Relaxed structures from a DFT study of a neutral Ge atom on Ga's site in clean GaAs(111)A-2×2

They can include metastable forms and reference structures, such as a clean host or a free molecule. Learned potentials proposed many of the starting structures, and made any amorphous part.

A slab (As60Ga56GeH9), relaxed in r2SCAN+rVV10 with the first 33 atoms held:
126
Lattice="13.834 0 0 6.917 11.9806 0 0 0 27.5" pbc="T T F"
H 11.528 0 6
H 1.153 1.997 6
H 8.07 1.997 6
H 4.611 3.994 6
H 8.07 5.99 6
H 14.987 5.99 6
H 11.528 7.987 6
H 8.07 9.984 6
H 14.987 9.984 6
As 4.611 0 7.53
As 11.528 0 7.53
As 1.153 1.997 7.53
As 8.07 1.997 7.53
As 4.611 3.994 7.53
As 11.528 3.994 7.53
As 8.07 5.99 7.53
As 14.987 5.99 7.53
As 4.611 7.987 7.53
As 11.528 7.987 7.53
As 8.07 9.984 7.53
As 14.987 9.984 7.53
Ga 0 0 8.345
Ga 6.917 0 8.345
Ga 3.458 1.997 8.345
Ga 10.375 1.997 8.345
Ga 6.917 3.994 8.345
Ga 13.834 3.994 8.345
Ga 3.459 5.99 8.345
Ga 10.376 5.99 8.345
Ga 6.917 7.987 8.345
Ga 13.834 7.987 8.345
Ga 10.376 9.984 8.345
Ga 17.293 9.984 8.345
As 0 -0.001 10.773
As 6.968 0.001 10.791
As 3.434 2.039 10.792
As 10.35 1.953 10.792
As 6.917 3.993 10.774
As 13.885 3.993 10.791
As 3.433 5.947 10.792
As 10.351 6.032 10.791
As 6.967 7.985 10.791
As 13.834 7.988 10.773
As 10.35 9.94 10.792
As 17.267 10.027 10.791
Ga 2.328 -0.001 11.572
Ga 5.754 1.978 11.575
Ga 12.671 2.015 11.569
Ga 9.244 3.992 11.574
Ga 5.752 6.008 11.573
Ga 12.672 5.971 11.569
Ga 16.161 7.987 11.572
Ga 5.754 9.963 11.569
Ga 12.671 10.004 11.571
Ga 9.223 -0.001 11.702
Ga 2.306 3.992 11.702
Ga 9.223 7.986 11.7
As 5.765 1.996 14.032
As 12.682 1.994 14.023
As 9.226 3.991 14.029
As 5.762 5.988 14.029
As 12.682 5.99 14.023
As 16.141 7.987 14.029
As 5.763 9.98 14.024
As 12.68 9.984 14.026
As 9.224 11.979 14.028
As 9.223 0 14.116
As 2.308 3.992 14.117
As 9.223 7.985 14.115
Ga 1.146 1.985 14.865
Ga 8.064 2.008 14.874
Ga 4.625 3.992 14.877
Ga 11.534 3.992 14.863
Ga 8.062 5.976 14.866
Ga 14.979 6 14.864
Ga 4.612 7.986 14.867
Ga 11.542 7.987 14.866
Ga 8.061 9.993 14.863
Ga 14.979 9.973 14.866
Ga 11.529 11.979 14.867
Ga 18.46 11.978 14.866
As 11.518 0.018 17.302
As 1.153 1.996 17.308
As 8.077 1.998 17.314
As 4.627 3.99 17.319
As 11.541 3.988 17.307
As 8.074 5.983 17.305
As 14.987 5.991 17.307
As 4.613 7.986 17.32
As 11.516 7.965 17.304
As 8.065 9.981 17.305
As 14.984 9.984 17.309
As 11.529 11.975 17.319
Ga 13.822 0.001 18.108
Ga 6.941 3.992 18.148
Ga 13.822 7.986 18.106
Ga 6.927 0.006 18.175
Ga 3.454 2.005 18.17
Ga 10.369 2.018 18.202
Ga 13.845 3.996 18.175
Ga 3.454 5.978 18.169
Ga 10.363 5.965 18.189
Ga 6.93 7.979 18.171
Ga 10.369 9.963 18.159
Ga 17.29 10.003 18.159
As 13.825 0.001 20.608
As 10.206 1.851 20.636
As 6.973 3.985 20.619
As 10.209 6.075 20.628
As 13.824 7.986 20.606
As 10.223 9.691 20.643
As 17.163 10.249 20.648
Ga 5.686 1.885 20.739
As 3.311 2.214 20.656
Ga 12.551 2.17 20.722
As 14.121 3.987 20.655
Ga 12.57 5.838 20.732
As 17.148 5.75 20.653
Ga 5.682 6.1 20.733
As 7.203 7.959 20.655
Ga 16.301 8.003 20.707
Ga 5.688 9.828 20.706
Ga 12.572 10.143 20.707
Ga 9.384 11.95 20.702
As 14.105 11.979 20.659
Ge 9.304 3.982 21.738

A slab (As60Ga56GeH9), relaxed in r2SCAN+rVV10 with the first 33 atoms held:
126
Lattice="13.834 0 0 6.917 11.9806 0 0 0 27.5" pbc="T T F"
H 11.528 0 6
H 1.153 1.997 6
H 8.07 1.997 6
H 4.611 3.994 6
H 8.07 5.99 6
H 14.987 5.99 6
H 11.528 7.987 6
H 8.07 9.984 6
H 14.987 9.984 6
As 4.611 0 7.53
As 11.528 0 7.53
As 1.153 1.997 7.53
As 8.07 1.997 7.53
As 4.611 3.994 7.53
As 11.528 3.994 7.53
As 8.07 5.99 7.53
As 14.987 5.99 7.53
As 4.611 7.987 7.53
As 11.528 7.987 7.53
As 8.07 9.984 7.53
As 14.987 9.984 7.53
Ga 0 0 8.345
Ga 6.917 0 8.345
Ga 3.458 1.997 8.345
Ga 10.375 1.997 8.345
Ga 6.917 3.994 8.345
Ga 13.834 3.994 8.345
Ga 3.459 5.99 8.345
Ga 10.376 5.99 8.345
Ga 6.917 7.987 8.345
Ga 13.834 7.987 8.345
Ga 10.376 9.984 8.345
Ga 17.293 9.984 8.345
As 0 0 10.775
As 6.967 -0.001 10.792
As 3.432 2.042 10.791
As 10.35 1.954 10.793
As 6.915 3.995 10.774
As 13.886 3.994 10.791
As 3.433 5.948 10.792
As 10.35 6.037 10.791
As 6.969 7.985 10.79
As 13.833 7.988 10.774
As 10.35 9.941 10.792
As 17.266 10.028 10.793
Ga 2.329 0.001 11.572
Ga 5.752 1.977 11.568
Ga 12.671 2.017 11.57
Ga 9.244 3.996 11.567
Ga 5.753 6.011 11.574
Ga 12.67 5.97 11.57
Ga 16.161 7.987 11.572
Ga 5.754 9.962 11.567
Ga 12.67 10.002 11.573
Ga 9.222 0.001 11.701
Ga 2.306 3.995 11.703
Ga 9.222 7.989 11.703
As 2.31 0.004 14.029
As 5.759 1.998 14.025
As 12.686 1.999 14.03
As 9.22 4.004 14.025
As 5.762 5.995 14.031
As 12.681 5.993 14.028
As 16.138 7.988 14.029
As 5.768 9.978 14.022
As 12.679 9.985 14.03
As 9.222 0 14.119
As 2.307 3.997 14.118
As 9.222 7.992 14.117
Ga 8.061 2.015 14.844
Ga 11.526 3.996 14.849
Ga 18.465 11.975 14.845
Ga 4.615 0.001 14.872
Ga 1.153 1.988 14.873
Ga 4.626 3.996 14.871
Ga 8.06 5.987 14.873
Ga 14.979 6.002 14.873
Ga 11.54 7.987 14.872
Ga 18.441 7.99 14.87
Ga 8.066 10.002 14.869
Ga 14.977 9.97 14.87
As 4.621 0.006 17.323
As 1.161 1.995 17.315
As 8.016 2.022 17.297
As 4.608 3.997 17.311
As 11.537 4.035 17.317
As 8.066 6.002 17.315
As 14.974 5.989 17.314
As 11.523 7.977 17.311
As 18.439 7.99 17.321
As 8.079 9.992 17.309
As 14.986 9.98 17.311
As 18.476 11.932 17.296
Ge 10.365 1.983 18.085
Ga 6.899 4.024 18.144
Ga 13.825 7.982 18.123
Ga 6.943 11.976 18.136
Ga 3.465 2.003 18.183
Ga 13.857 3.985 18.201
Ga 10.352 6.013 18.215
Ga 17.278 5.985 18.169
Ga 6.921 8.002 18.175
Ga 10.378 9.976 18.168
Ga 17.277 9.969 18.196
Ga 13.844 11.969 18.19
As 0.004 0.006 20.625
As 10.241 1.781 20.554
As 6.905 4.011 20.63
Ga 9.378 4.03 20.645
As 13.834 8.005 20.614
Ga 2.492 0.007 20.687
As 7.203 0.018 20.666
Ga 5.671 1.857 20.699
Ga 12.624 2.158 20.678
As 3.313 2.254 20.666
As 14.121 4.02 20.681
As 17.146 5.755 20.656
Ga 12.592 5.862 20.692
Ga 5.667 6.169 20.714
As 10.233 6.258 20.692
As 7.2 8.007 20.657
Ga 16.315 7.997 20.688
As 10.234 9.744 20.655
Ga 19.502 9.843 20.695
Ga 12.591 10.151 20.71
As 17.144 10.244 20.67

A slab (As60Ga56GeH9, net moment 1 μB), relaxed in r2SCAN+rVV10 with the first 33 atoms held:
126
Lattice="13.834 0 0 6.917 11.9806 0 0 0 27.5" pbc="T T F"
H 11.528 0 6
H 1.153 1.997 6
H 8.07 1.997 6
H 4.611 3.994 6
H 8.07 5.99 6
H 14.987 5.99 6
H 11.528 7.987 6
H 8.07 9.984 6
H 14.987 9.984 6
As 4.611 0 7.53
As 11.528 0 7.53
As 1.153 1.997 7.53
As 8.07 1.997 7.53
As 4.611 3.994 7.53
As 11.528 3.994 7.53
As 8.07 5.99 7.53
As 14.987 5.99 7.53
As 4.611 7.987 7.53
As 11.528 7.987 7.53
As 8.07 9.984 7.53
As 14.987 9.984 7.53
Ga 0 0 8.345
Ga 6.917 0 8.345
Ga 3.458 1.997 8.345
Ga 10.375 1.997 8.345
Ga 6.917 3.994 8.345
Ga 13.834 3.994 8.345
Ga 3.459 5.99 8.345
Ga 10.376 5.99 8.345
Ga 6.917 7.987 8.345
Ga 13.834 7.987 8.345
Ga 10.376 9.984 8.345
Ga 17.293 9.984 8.345
As 0 0 10.775
As 6.968 -0.001 10.792
As 3.433 2.039 10.792
As 10.351 1.952 10.792
As 6.917 3.994 10.774
As 13.883 3.994 10.791
As 3.432 5.947 10.792
As 10.352 6.034 10.792
As 6.968 7.988 10.792
As 13.834 7.987 10.775
As 10.351 9.941 10.791
As 17.268 10.026 10.792
Ga 2.327 -0.001 11.574
Ga 5.753 1.976 11.567
Ga 12.67 2.016 11.573
Ga 9.246 3.993 11.567
Ga 5.753 6.01 11.569
Ga 12.671 5.971 11.574
Ga 16.162 7.987 11.573
Ga 5.753 9.965 11.573
Ga 12.67 10.003 11.573
Ga 2.305 3.993 11.699
Ga 9.224 7.988 11.699
Ga 16.141 11.979 11.701
As 2.306 -0.001 14.03
As 5.761 1.99 14.025
As 12.681 1.997 14.03
As 9.23 3.993 14.025
As 5.761 5.995 14.027
As 12.682 5.989 14.03
As 16.14 7.988 14.029
As 5.763 9.984 14.029
As 12.681 9.984 14.03
As 16.134 3.992 14.115
As 9.226 7.991 14.115
As 16.142 11.976 14.117
Ga 8.063 2.008 14.845
Ga 4.623 3.992 14.844
Ga 8.065 5.979 14.844
Ga 11.544 0 14.873
Ga 1.146 1.982 14.872
Ga 11.534 3.993 14.873
Ga 14.981 6.003 14.872
Ga 11.544 7.986 14.872
Ga 18.443 7.991 14.871
Ga 8.062 9.995 14.872
Ga 14.979 9.97 14.873
Ga 11.526 11.976 14.873
As 11.528 0.002 17.312
As 1.151 1.992 17.311
As 8.094 1.956 17.295
As 4.563 3.988 17.294
As 11.532 3.997 17.325
As 8.099 6.029 17.294
As 14.99 5.989 17.312
As 11.533 7.986 17.311
As 18.441 7.994 17.323
As 8.069 9.981 17.312
As 14.985 9.985 17.312
As 11.524 11.979 17.325
Ge 6.918 3.992 18.053
Ga 13.838 7.986 18.119
Ga 6.916 11.977 18.119
Ga 3.444 1.986 18.196
Ga 10.39 1.995 18.194
Ga 13.851 3.991 18.176
Ga 10.393 5.998 18.196
Ga 17.283 6 18.188
Ga 6.913 8 18.188
Ga 10.369 9.968 18.176
Ga 17.283 10 18.181
Ga 13.828 11.967 18.194
As 6.921 3.987 20.531
As 13.837 7.983 20.612
As 6.919 11.976 20.612
As 10.238 1.744 20.669
Ga 5.667 1.822 20.659
Ga 12.6 2.144 20.711
As 3.313 2.241 20.672
Ga 9.423 3.99 20.659
As 14.122 3.991 20.66
As 3.314 5.741 20.664
Ga 12.598 5.835 20.712
Ga 5.669 6.156 20.661
As 10.237 6.238 20.672
As 7.205 7.987 20.664
Ga 16.316 7.986 20.71
As 10.233 9.733 20.66
Ga 5.677 9.831 20.71
Ga 12.594 10.127 20.711
As 17.151 10.229 20.666
Ga 9.399 11.975 20.712
As 14.121 11.973 20.669

A slab (As60Ga56GeH9), relaxed in r2SCAN+rVV10 with the first 33 atoms held:
126
Lattice="13.834 0 0 6.917 11.9806 0 0 0 27.5" pbc="T T F"
H 11.528 0 6
H 1.153 1.997 6
H 8.07 1.997 6
H 4.611 3.994 6
H 8.07 5.99 6
H 14.987 5.99 6
H 11.528 7.987 6
H 8.07 9.984 6
H 14.987 9.984 6
As 4.611 0 7.53
As 11.528 0 7.53
As 1.153 1.997 7.53
As 8.07 1.997 7.53
As 4.611 3.994 7.53
As 11.528 3.994 7.53
As 8.07 5.99 7.53
As 14.987 5.99 7.53
As 4.611 7.987 7.53
As 11.528 7.987 7.53
As 8.07 9.984 7.53
As 14.987 9.984 7.53
Ga 0 0 8.345
Ga 6.917 0 8.345
Ga 3.458 1.997 8.345
Ga 10.375 1.997 8.345
Ga 6.917 3.994 8.345
Ga 13.834 3.994 8.345
Ga 3.459 5.99 8.345
Ga 10.376 5.99 8.345
Ga 6.917 7.987 8.345
Ga 13.834 7.987 8.345
Ga 10.376 9.984 8.345
Ga 17.293 9.984 8.345
As 3.431 2.045 10.794
As 10.359 1.955 10.791
As 6.914 3.999 10.774
As 13.886 3.995 10.793
As 10.348 6.038 10.794
As 17.265 5.95 10.793
As 6.965 7.991 10.793
As 13.834 7.982 10.775
As 10.348 9.939 10.793
As 17.265 10.031 10.794
As 6.921 11.978 10.775
As 13.879 11.974 10.791
Ga 2.332 0 11.579
Ga 5.757 1.977 11.553
Ga 12.681 2.014 11.575
Ga 9.243 3.99 11.553
Ga 5.749 6.016 11.574
Ga 12.668 5.967 11.579
Ga 16.161 7.99 11.579
Ga 12.666 9.993 11.574
Ga 19.585 9.968 11.579
Ga 9.218 0.009 11.685
Ga 2.307 3.997 11.708
Ga 9.219 7.988 11.708
As 5.746 1.995 14.021
As 12.692 1.996 14.03
As 9.234 4.009 14.021
As 5.759 5.999 14.029
As 12.68 5.984 14.033
As 16.14 7.99 14.033
As 12.676 9.974 14.03
As 19.596 9.985 14.033
As 9.229 11.978 14.033
As 2.314 3.988 14.12
As 9.224 7.977 14.12
As 16.153 11.957 14.108
Ga 11.565 0.007 14.891
Ga 1.158 1.981 14.884
Ge 8.066 2.004 14.893
Ga 4.625 4.012 14.89
Ga 11.55 3.983 14.893
Ga 8.047 5.988 14.89
Ga 14.983 5.999 14.888
Ga 11.539 7.975 14.884
Ga 18.442 7.993 14.886
Ga 8.064 9.992 14.888
Ga 14.963 9.956 14.89
Ga 11.527 11.956 14.892
As 1.155 1.999 17.319
As 4.602 3.993 17.322
As 11.537 3.993 17.336
As 8.074 5.998 17.321
As 14.983 6 17.326
As 4.615 7.981 17.333
As 11.525 7.986 17.32
As 8.063 9.992 17.326
As 14.991 9.981 17.323
As 11.524 11.973 17.336
As 18.446 11.976 17.323
As 8.066 2.003 17.363
Ga 13.836 0.007 18.138
Ga 6.9 4.023 18.136
Ga 13.827 7.988 18.138
Ga 3.452 2 18.185
Ga 10.4 1.99 18.198
Ga 13.852 3.995 18.194
Ga 10.376 5.997 18.185
Ga 17.285 5.986 18.194
Ga 6.924 7.992 18.194
Ga 10.365 9.968 18.194
Ga 17.292 9.984 18.186
Ga 13.826 11.956 18.198
As 0.002 -0.001 20.626
As 6.916 3.997 20.618
As 13.835 7.986 20.626
As 10.237 1.74 20.666
Ga 5.685 1.838 20.683
As 3.323 2.236 20.663
Ga 9.401 3.984 20.685
As 14.126 3.988 20.669
As 3.317 5.737 20.669
Ga 12.601 5.831 20.695
As 10.237 6.228 20.664
As 7.208 7.983 20.669
Ga 16.318 7.979 20.698
As 10.236 9.729 20.67
Ga 5.683 9.826 20.697
As 17.155 10.224 20.665
Ga 9.403 11.971 20.696
As 14.126 11.973 20.666
Ga 12.599 2.143 20.757
Ga 5.677 6.143 20.751
Ga 12.597 10.129 20.756

A slab (As60Ga56GeH9, net moment 0.9 μB), relaxed in r2SCAN+rVV10 with the first 33 atoms held:
126
Lattice="13.834 0 0 6.917 11.9806 0 0 0 27.5" pbc="T T F"
H 11.528 0 6
H 1.153 1.997 6
H 8.07 1.997 6
H 4.611 3.994 6
H 8.07 5.99 6
H 14.987 5.99 6
H 11.528 7.987 6
H 8.07 9.984 6
H 14.987 9.984 6
As 4.611 0 7.53
As 11.528 0 7.53
As 1.153 1.997 7.53
As 8.07 1.997 7.53
As 4.611 3.994 7.53
As 11.528 3.994 7.53
As 8.07 5.99 7.53
As 14.987 5.99 7.53
As 4.611 7.987 7.53
As 11.528 7.987 7.53
As 8.07 9.984 7.53
As 14.987 9.984 7.53
Ga 0 0 8.345
Ga 6.917 0 8.345
Ga 3.458 1.997 8.345
Ga 10.375 1.997 8.345
Ga 6.917 3.994 8.345
Ga 13.834 3.994 8.345
Ga 3.459 5.99 8.345
Ga 10.376 5.99 8.345
Ga 6.917 7.987 8.345
Ga 13.834 7.987 8.345
Ga 10.376 9.984 8.345
Ga 17.293 9.984 8.345
As 0 0.001 10.777
As 6.965 -0.001 10.792
As 10.347 1.947 10.793
As 3.435 2.042 10.793
As 6.916 3.996 10.778
As 13.891 3.994 10.793
As 3.435 5.948 10.792
As 10.346 6.042 10.793
As 6.965 7.99 10.792
As 13.832 7.989 10.778
As 10.349 9.944 10.792
As 17.265 10.026 10.793
Ga 2.328 0.003 11.576
Ga 5.755 1.977 11.578
Ga 12.668 2.02 11.556
Ga 9.252 3.994 11.554
Ga 5.755 6.012 11.579
Ga 12.666 5.966 11.554
Ga 16.161 7.985 11.578
Ga 12.667 10.003 11.579
Ga 19.584 9.966 11.576
Ga 2.313 3.995 11.706
Ga 9.217 7.996 11.705
Ga 16.134 11.974 11.705
As 2.304 0.006 14.03
As 5.764 2.001 14.032
As 12.694 1.975 14.028
As 9.196 4.002 14.027
As 5.766 5.993 14.034
As 12.687 6.018 14.026
As 16.136 7.989 14.032
As 12.678 9.984 14.034
As 19.594 9.988 14.03
As 2.312 3.997 14.119
As 9.215 8.001 14.118
As 16.133 11.976 14.119
Ga 4.609 0.004 14.883
Ga 1.169 1.993 14.892
Ga 8.056 1.991 14.892
Ga 4.632 3.996 14.885
Ge 11.526 3.997 14.878
Ga 8.055 6.008 14.895
Ga 14.999 6 14.892
Ga 11.521 8.008 14.894
Ga 18.443 7.99 14.883
Ga 8.056 10.009 14.884
Ga 14.974 9.967 14.885
Ga 18.441 11.963 14.893
As 4.608 0.006 17.333
As 1.162 1.991 17.323
As 8.058 2.002 17.324
As 4.608 3.992 17.321
As 8.064 5.994 17.326
As 14.989 6.003 17.324
As 11.528 7.993 17.325
As 18.442 7.993 17.333
As 8.067 9.989 17.321
As 14.99 9.986 17.321
As 18.446 11.97 17.323
As 11.525 4 17.357
Ga 6.911 3.995 18.133
Ga 13.836 7.993 18.133
Ga 6.919 11.977 18.133
Ga 3.463 2.002 18.203
Ga 10.355 1.966 18.177
Ga 13.872 3.996 18.177
Ga 3.458 5.986 18.186
Ga 10.357 6.022 18.199
Ga 6.92 7.996 18.186
Ga 10.366 9.986 18.186
Ga 17.286 9.983 18.203
Ga 13.838 11.979 18.186
As 13.825 0.015 20.618
As 6.905 4.01 20.619
As 13.826 8.006 20.619
Ga 2.474 0.017 20.701
As 7.196 0.017 20.665
As 10.222 1.768 20.655
Ga 5.667 1.859 20.7
Ga 12.585 2.164 20.706
As 3.308 2.259 20.68
Ga 9.383 4.01 20.691
As 14.109 4.012 20.655
As 17.139 5.758 20.665
Ga 12.587 5.86 20.69
Ga 5.665 6.162 20.72
As 10.226 6.25 20.677
As 7.195 8.005 20.665
Ga 16.308 8.002 20.702
As 10.222 9.752 20.665
Ga 19.5 9.846 20.7
Ga 12.582 10.156 20.72
As 17.141 10.245 20.68

A slab (As60Ga56GeH9), relaxed in r2SCAN+rVV10 with the first 33 atoms held:
126
Lattice="13.834 0 0 6.917 11.9806 0 0 0 27.5" pbc="T T F"
H 11.528 0 6
H 1.153 1.997 6
H 8.07 1.997 6
H 4.611 3.994 6
H 8.07 5.99 6
H 14.987 5.99 6
H 11.528 7.987 6
H 8.07 9.984 6
H 14.987 9.984 6
As 4.611 0 7.53
As 11.528 0 7.53
As 1.153 1.997 7.53
As 8.07 1.997 7.53
As 4.611 3.994 7.53
As 11.528 3.994 7.53
As 8.07 5.99 7.53
As 14.987 5.99 7.53
As 4.611 7.987 7.53
As 11.528 7.987 7.53
As 8.07 9.984 7.53
As 14.987 9.984 7.53
Ga 0 0 8.345
Ga 6.917 0 8.345
Ga 3.458 1.997 8.345
Ga 10.375 1.997 8.345
Ga 6.917 3.994 8.345
Ga 13.834 3.994 8.345
Ga 3.459 5.99 8.345
Ga 10.376 5.99 8.345
Ga 6.917 7.987 8.345
Ga 13.834 7.987 8.345
Ga 10.376 9.984 8.345
Ga 17.293 9.984 8.345
As 6.965 -0.001 10.792
As 13.833 0.001 10.777
As 10.347 1.948 10.793
As 3.435 2.042 10.793
As 6.916 3.996 10.778
As 13.891 3.994 10.793
As 3.436 5.948 10.792
As 10.346 6.042 10.793
As 6.965 7.99 10.792
As 13.832 7.989 10.778
As 10.349 9.944 10.792
As 17.265 10.026 10.793
Ga 2.328 0.004 11.576
Ga 5.755 1.977 11.578
Ga 12.667 2.021 11.556
Ga 9.251 3.994 11.555
Ga 5.755 6.012 11.579
Ga 12.666 5.966 11.555
Ga 16.161 7.985 11.577
Ga 12.667 10.003 11.579
Ga 19.584 9.966 11.576
Ga 2.314 3.995 11.705
Ga 9.217 7.996 11.705
Ga 16.134 11.975 11.705
As 2.304 0.005 14.03
As 5.764 2 14.032
As 12.694 1.975 14.027
As 9.197 4.001 14.026
As 5.766 5.992 14.033
As 12.687 6.016 14.026
As 16.136 7.989 14.032
As 12.678 9.983 14.033
As 19.594 9.988 14.03
As 2.312 3.997 14.118
As 9.215 8 14.118
As 16.133 11.977 14.118
Ga 4.609 0.003 14.883
Ga 1.168 1.993 14.891
Ga 8.056 1.992 14.891
Ga 4.632 3.996 14.884
Ge 11.527 3.995 14.88
Ga 8.056 6.006 14.894
Ga 14.998 6 14.891
Ga 11.522 8.006 14.893
Ga 18.443 7.99 14.883
Ga 8.055 10.008 14.884
Ga 14.974 9.967 14.884
Ga 18.441 11.965 14.891
As 4.607 0.007 17.332
As 1.161 1.992 17.322
As 8.057 2.003 17.324
As 4.607 3.993 17.32
As 8.064 5.995 17.324
As 14.988 6.004 17.324
As 11.527 7.994 17.324
As 18.441 7.994 17.332
As 8.066 9.99 17.32
As 14.989 9.987 17.32
As 18.445 11.972 17.322
As 11.523 4.002 17.359
Ga 6.91 3.996 18.132
Ga 13.835 7.994 18.132
Ga 6.918 11.978 18.131
Ga 6.92 -0.001 18.185
Ga 3.461 2.003 18.202
Ga 10.354 1.967 18.177
Ga 13.87 3.997 18.176
Ga 3.457 5.987 18.185
Ga 10.356 6.024 18.199
Ga 6.92 7.997 18.185
Ga 10.365 9.987 18.185
Ga 17.285 9.984 18.202
As 13.825 0.014 20.617
As 6.905 4.009 20.618
As 13.825 8.005 20.618
Ga 2.474 0.016 20.698
As 7.195 0.016 20.664
As 10.223 1.767 20.655
Ga 5.666 1.858 20.698
Ga 12.585 2.162 20.708
As 3.306 2.259 20.68
Ga 9.383 4.01 20.688
As 14.109 4.01 20.655
As 17.139 5.757 20.664
Ga 12.586 5.859 20.687
Ga 5.665 6.161 20.72
As 10.224 6.251 20.677
As 7.195 8.003 20.664
Ga 16.308 8.002 20.698
As 10.222 9.751 20.664
Ga 19.499 9.845 20.698
Ga 12.582 10.155 20.72
As 17.14 10.246 20.68
